formula, case, functional, remark, increase in Gibbs energy at 25 °C across the pair of points setting the barrier in ωB97M-V [kJ mol⁻¹]
aqueous-phase scission of the silicon–oxygen bond in SiF3-OSi(OH)3 (a molecular model for SiO2) by H3PO4, "1 extra explicit H2O, 1 M etchant, associative mechanism", B3LYP-D4/C-PCM, this method missed its lab check, 43.4
"the aqueous cleavage of the In-O bond of In(OH)2(H2O)-OZn(OH)(H2O)2 (a cluster model of an oxide of In, Ga, Zn or Sn, such as IGZO or ITO) by HF with H3O⁺", "3 further explicit waters, etchant at 1 mol/L, its parts already together, a path on which the metal first binds the new group", B3LYP-D4/C-PCM, "this method missed its lab check; the metal has fewer neighbors than in many solids, so may react far more easily than its film; the metal may hold too few waters; ωB97M-V's barriers on metals are below measured ones; forms with a further bridge, which can be much lower, were left out", 43.8
aqueous-phase scission of the germanium–silicon bond in Ge(SiH3)3-SiH3 (a molecular model for SiGe) by the NH2O⁻ ion, "3 additional explicit water molecules, 1 M etchant, direct pathway without adduct formation", B3LYP-D4/C-PCM, "this method missed its lab check; rough, as its top isn't a saddle; ωB97M-V's barriers for Ge and SiGe are far above those from measured etch rates", 154.2
the aqueous cleavage of the Sn-O bond of Sn(OH)3-OSn(OH)3 (a cluster model of SnO2) by water (helped by NH3), "3 further explicit waters, etchant at 1 mol/L, hydrolysis", B3LYP-D4/C-PCM, "this method missed its lab check; the metal has fewer neighbors than in many solids, so may react far more easily than its film; the metal may hold too few waters; ωB97M-V's barriers on metals are below measured ones; forms with a further bridge, which can be much lower, were left out", 47.4
"aqueous cleavage of the Sn-O bond of Sn(OH)3-OIn(OH)2(H2O) (a cluster model of an oxide of In, Ga, Zn or Sn, such as IGZO or ITO) by oxalic acid", "3 additional explicit water molecules, 1 M etchant, pathway in which the metal first binds the incoming group", B3LYP-D4/C-PCM, "this method missed its lab check; the metal has fewer neighbors than in many solids, so may react far more easily than its film; the metal may hold too few waters; ωB97M-V's barriers on metals are below measured ones; forms with a further bridge, which can be much lower, were left out", 74.8
H3PO4-facilitated water attack on cluster-modeled SiO2 (Si(OSiH3)(OH)2-OH) with Si-O bond rupture in an aqueous medium, "associative attack at 1 molar etchant, with 3 more water molecules included explicitly", B3LYP-D4/C-PCM, this method missed its lab check, 74.8
"the aqueous cleavage of the Si-C bond of SiF3-C2H5 (a cluster model of a low-k film, as made or after a plasma) by HF", "3 further explicit waters, etchant at 1 mol/L, associative path", B3LYP-D4/C-PCM, this method missed its lab check, 150.6
the aqueous cleavage of the Si-N bond of Si(OH)3-NHSiH3 (a cluster model of silicon nitride) by HF2⁻, "6 further explicit waters, etchant at 1 mol/L, associative path", B3LYP-D4/C-PCM, this method missed its lab check; ωB97M-V's Si-N barriers are far below those from measured etch rates, 49.0
water-induced Ge–Si bond scission in aqueous GeH2(SiH3)-SiH3 (a molecular model of SiGe), "1 additional explicit water molecule(s), neat water, direct mechanism without adduct", B3LYP-D4/C-PCM, this method missed its lab check; ωB97M-V's barriers for Ge and SiGe are far above those from measured etch rates, 212.7
the aqueous cleavage of the Y-O bond of Y(OH)2(H2O)-OY(OH)2(H2O) (a cluster model of Y2O3) by HF with H3O⁺, "3 further explicit waters, etchant at 1 mol/L, its parts already together, a path on which the metal first binds the new group", B3LYP-D4/C-PCM, "this method missed its lab check; the metal has fewer neighbors than in many solids, so may react far more easily than its film; the metal may hold too few waters; ωB97M-V's barriers on metals are below measured ones; forms with a further bridge, which can be much lower, were left out", 46.9
the aqueous oxidation of the Ge-H bond of Ge(GeH3)(OH)2-H (a cluster model of germanium) by H2O2, "3 further explicit waters, etchant at 1 mol/L, multistep oxidation", B3LYP-D4/C-PCM, this method missed its lab check; ωB97M-V's barriers for Ge and SiGe are far above those from measured etch rates, 127.6
Si–Si bond cleavage in SiH(OH)2-SiH3 (a cluster model of silicon) via acid hydrolysis with aqueous H3O⁺, "3 additional explicit water molecules, 1 M etchant, direct pathway without adduct formation", B3LYP-D4/C-PCM, "this method missed its lab check; probably too high, as the hydronium must stay beside the bond", 151.9
the aqueous cleavage of the Si-Si bond of SiF3-SiH2PH2 (a cluster model of phosphorus-doped silicon) by OH⁻, "3 further explicit waters, etchant at 1 mol/L, associative path", B3LYP-D4/C-PCM, this method missed its lab check, 82.2
wet-etch step in which aqueous OH⁻ and N(CH3)4⁺ together break the Si-Ge bond of the SiGe model SiH(OH)2-GeH3, "extra explicit H2O: 3, etchant: 1 mol/L, preassociated, mechanism: associative", B3LYP-D4/C-PCM, this method missed its lab check; ωB97M-V's barriers for Ge and SiGe are far above those from measured etch rates, 51.8
the aqueous cleavage of the Y-O bond of Y(OH)F(H2O)-OY(OH)2(H2O) (a cluster model of Y2O3) by HF2⁻, "3 further explicit waters, etchant at 1 mol/L, a path on which the metal first binds the new group", B3LYP-D4/C-PCM, "this method missed its lab check; the metal has fewer neighbors than in many solids, so may react far more easily than its film; the metal may hold too few waters; ωB97M-V's barriers on metals are below measured ones; forms with a further bridge, which can be much lower, were left out", 48.5
"aqueous cleavage of the Si-Si bond of SiH-Si at a corner of a ten-atom cage cut from silicon and capped with H, as on a (111) face (a cluster model of silicon) by F⁻ with NH4⁺", "microsolvated by 3 additional H2O, c(preassociated etchant) = 1 mol/L, direct path without an adduct", B3LYP-D4/C-PCM, "this method missed its lab check; rough, as its top isn't a saddle; B3LYP-D4 and ωB97M-V disagree, so the saddle may be misplaced", 141.3
aqueous-phase scission of the silicon–oxygen bond in Si(OH)F2-OSiH3 (a molecular model for SiO2) by the OH⁻ ion, "associative attack at 1 molar etchant, with 4 more water molecules included explicitly", B3LYP-D4/C-PCM, this method missed its lab check, 53.1
"Ge-O bond scission of GeF3-OSi(OH)3 by water in aqueous solution, as a cluster model of Ge silicate", "microsolvated by 3 additional waters, in pure water, associative channel", B3LYP-D4/C-PCM, this method missed its lab check, 45.3
"SiF3-NHSiH3 + H3PO4 reaction in water (Si–N bond breaking, silicon nitride cluster model)", "no added explicit water, 1 mol L⁻¹ etchant, associative reaction path", B3LYP-D4/C-PCM, this method missed its lab check; ωB97M-V's Si-N barriers are far below those from measured etch rates, 39.4
the aqueous cleavage of the Ge-O bond of Ge(OH)F2-OSiH3 (a cluster model of SiGe's oxide) by water, "3 further explicit waters, in pure water, associative path", B3LYP-D4/C-PCM, this method missed its lab check, 33.1
"HF-mediated cleavage, with HCl, of the Si–N bond in the SiO_xN_y cluster Si(OSiH3)2(NH2)–NHSiH3 in aqueous solution", "extra explicit H2O: 3, etchant: 1 mol/L, preassociated, mechanism: associative", B3LYP-D4/C-PCM, "this method missed its lab check; probably overstates the barrier, as another protonated group would leave first; another path, with a much lower barrier, may be taken instead; ωB97M-V's Si-N barriers are far below those from measured etch rates", 28.1
the aqueous cleavage of the W-N bond of WO2(OH)-NHWO2OH (a cluster model of the oxidised surface of a nitride of W) by water, "3 further explicit waters, in pure water, hydrolysis", B3LYP-D4/C-PCM, "this method missed its lab check; the metal has fewer neighbors than in many solids, so may react far more easily than its film; the metal may hold too few waters; ωB97M-V's barriers on metals are below measured ones; forms with a further bridge, which can be much lower, were left out", 20.1
aqueous-phase scission of the tungsten–oxygen bond in WO2(OH)-OWO2OH (a molecular model for WO3) by HCl, "pathway with the new ligand coordinating to the metal first, 3 additional explicit waters, preformed etchant complex at 1 mol/L", B3LYP-D4/C-PCM, "this method missed its lab check; the metal has fewer neighbors than in many solids, so may react far more easily than its film; the metal may hold too few waters; ωB97M-V's barriers on metals are below measured ones; forms with a further bridge, which can be much lower, were left out", 46.4
SiF2–NH linkage (Si–N) in the cyclic silicon nitride cluster SiF2NH(SiH2NH) cleaved by HF together with H3O⁺ in aqueous solution, "extra explicit H2O: 3, etchant: 1 mol/L, preassociated, mechanism: associative", B3LYP-D4/C-PCM, "this method missed its lab check; rough, as its top isn't a saddle; ωB97M-V's Si-N barriers are far below those from measured etch rates", 23.2